At the DFT (PBEsol) level, the band of the O-H stretch of hydrogen-bonded OH bonded to Si (the higher in wavenumber of 2 such; one mode per cell) at the reacting site before the step Zr-O-H* + HfCl4 → Zr-O-HfCl3* + HCl (earlier: ZrCl4 binds at O-H and loses Cl as HCl, then H2O replaces the grafted group's Cl with OH, releasing HCl (three times)) on α-cristobalite SiO2(101) with 4.9 single silanols per nm² (1.6 nm² cell) (remark: such values missed their lab check in r2SCAN+rVV10) shows a harmonic frequency ω of 3115 1/cm.
According to rev-vdW-DF2, the band of the bend of GeH bonded to three Si (2 modes per cell) at the reacting site after the step H2O(g) → OH* + H* (at the two atoms of one dimer (bare Si and bare Ge)) on pristine Si(001)(2×1) (2.4 nm² supercell) (remark: the product may have lower forms) has an intensity-weighted average harmonic wavenumber of 538 1/cm.
At the RPBE at r2SCAN's lattice level, aluminum on the yttrium site next to the oxygen self-interstitial in cubic Y<sub>2</sub>O<sub>3</sub> (Ia-3) (charge 0, C1 symmetry, local vibrational mode: the highest of 2, mainly a stretch of O-O) (remark: its lab check passed, but had no case like this) shows a harmonic frequency ω of 828 1/cm.
At the DFT (r2SCAN) level, phosphorus on the nitrogen site next to a gallium monovacancy in GaN (charge -3, Cs symmetry, local vibrational mode: the highest of 3, in a phonon gap) (remark: its lab check passed, but had no case like this) shows a harmonic frequency ω of 433 1/cm.
At the rev-vdW-DF2 level, the band of the Mo-O stretch of O bonded to Mo and Rh (one mode per cell) at the reacting site after the step MoO2Cl* → MoO2* + Cl* (earlier: MoO2Cl2 dissociates at its bond to Cl) on pristine Rh(111) slab (1.0 nm² supercell) (remark: such values missed their lab check in r2SCAN+rVV10; the product may have lower forms) shows a harmonic frequency ω of 756 1/cm.
According to r2SCAN+rVV10, the band of the rock of CH3 bonded to Ga (the lower in wavenumber of 2 such; 3 modes per cell) at the reacting site after the step GaMe3 → GaMe2* + Me* on pristine Ru(0001) slab (1.0 nm² supercell) (remark: such values missed their lab check in r2SCAN+rVV10; the product may have lower forms) has an intensity-weighted average harmonic wavenumber of 657 1/cm and an ω<sub>harm</sub> (D in place of H) of 495 1/cm.
According to r2SCAN+rVV10, the band of the up-and-down vibration of H bonded to three Mo (mixed with the in-plane vibration of H bonded to three Mo; one mode per cell) at the reacting site after the step aniline → NHPh* + H* (aniline dissociates at a bond to H) on pristine Mo(110) slab (1.1 nm² supercell) (remark: such values missed their lab check in r2SCAN+rVV10; the product may have lower forms) has a harmonic frequency ω of 1151 1/cm and an ω<sub>harm</sub> (D in place of H) of 814 1/cm.
At the RPBE at r2SCAN's lattice level, oxygen on the phosphorus site next to silicon on the gallium site in GaP (charge 0, Cs symmetry, local vibrational mode: the 2nd highest of 6, an asymmetric P-Si-P stretch) shows a vibrational wavenumber in the harmonic approximation using a cell with 64 sites and a single k point of 487 1/cm.
At the RPBE at r2SCAN's lattice level, scandium on the hafnium site next to hydrogen in an interstitial position in ferroelectric orthorhombic HfO<sub>2</sub> (charge 0, C1 symmetry, local vibrational mode: the 2nd highest of 3, a bend or wag of H across its bond to O) shows a harmonic frequency ω of 868 1/cm.
At the r2SCAN+rVV10 level, a gain peak (mostly the rock of CH3 bonded to N; the highest in wavenumber of 3 such) in the infrared difference spectrum (after less before, reacting groups only, field normal to the surface, 20 cm-1 line width) of the step Hf(NMe2)4 → Hf(NMe2)3* + NMe2* on bare AlN(10-10) (0.9 nm² cell) (remark: the product may have lower forms) shows a harmonic frequency ω of 1275 1/cm.
At the HSE06 at r2SCAN's lattice level, magnesium on the gallium site next to sulfur on the arsenic site in GaAs (charge 0, C3v symmetry, local vibrational mode: the highest of 2, shared by the defect's Mg and S) shows a vibrational wavenumber in the harmonic approximation using a cell with 64 sites and a single k point of 327 1/cm.
At the r2SCAN+rVV10 level, the band of the skeletal bend at C bonded to three C and Ru (mixed with the C-C stretch of CH2 bonded to two C; antisymmetric Ru-C stretch of CH bonded to two C and Ru; the lower in wavenumber of 2 such; one mode per cell) at the reacting site after the step N-H* + Ru(EtCp)(dmpd) → N-Ru(EtCp)* + Hdmpd (dmpd = 2,4-dimethylpentadienyl) on β-Si<sub>3</sub>N<sub>4</sub>(0001) with 6.0 NH<sub>2</sub>/nm² and 6.0 NH/nm² (1.5 nm² supercell) (remark: such values missed their lab check in r2SCAN+rVV10; the product may have lower forms) shows a harmonic frequency ω of 600 1/cm and an ω<sub>harm</sub> (D in place of H) of 537 1/cm.
At the r2SCAN+rVV10 level, the band of the O-H stretch of hydrogen-bonded OH bonded to In and Zn (one mode per cell) at the reacting site before the step O-H* + AlMe3 → O-AlMe2* + CH4 on amorphous InGaZnO<sub>4</sub> with 6.9 OH/nm² (1.2 nm² supercell) (remark: such values missed their lab check in r2SCAN+rVV10; one small patch, and a learned potential made the glass) shows a harmonic frequency ω of 3684 1/cm and an ω<sub>harm</sub> (D in place of H) of 2683 1/cm.
According to r2SCAN+rVV10, the band of the O-H stretch of weakly hydrogen-bonded OH bonded to two Al (one mode per cell) at the reacting site after the step O-SiMe3* + TiCl4 → O-TiCl3* + SiMe3Cl (earlier: SiMe3(NMe2) binds at O-H and loses NMe2 as HNMe2) on hydroxylated α-Al<sub>2</sub>O<sub>3</sub>(0001) (15.3 bridging OH/nm²) (1.4 nm² supercell) (remark: such values missed their lab check in r2SCAN+rVV10; the product may have lower forms) has a harmonic frequency ω of 3684 1/cm and an ω<sub>harm</sub> (D in place of H) of 2681 1/cm.
According to DFT (r2SCAN), carbon on the arsenic site next to an arsenic monovacancy in AlAs (charge 0, Cs symmetry, local vibrational mode: the 10th highest of 11 found about its light atoms, mostly of atoms other than the defect's C, in a phonon gap) (remark: its lab check passed, but had no case like this; the defect has a further local mode, which wasn't calculated) has a harmonic frequency ω of 260 1/cm and a harmonic wavenumber ν̃ with the defect's carbon-12 atom replaced by carbon-13 of 258 1/cm.
According to DFT (r2SCAN), nitrogen on the oxygen site next to a scandium monovacancy in cubic Sc<sub>2</sub>O<sub>3</sub> (charge -3, C1 symmetry, local vibrational mode: the only one found about its light atoms, mainly a stretch of Sc-N) (remark: its lab check passed, but had no case like this; the defect has a further local mode, which wasn't calculated; may lie within the host's longitudinal optical band) has a harmonic frequency ω of 723 1/cm and a harmonic vibrational frequency with the defect's ¹⁴N replaced by ¹⁵N of 718 1/cm.
According to DFT (PBEsol), the band of the C-H stretch of CH bonded to two C and three W (one mode per cell) at the reacting site after the step RuCp2 → Ru(C5H5)* + C5H5* on pristine W(110) slab (1.1 nm² supercell) (remark: such values missed their lab check in r2SCAN+rVV10; the product may have lower forms) has a harmonic frequency ω of 2770 1/cm.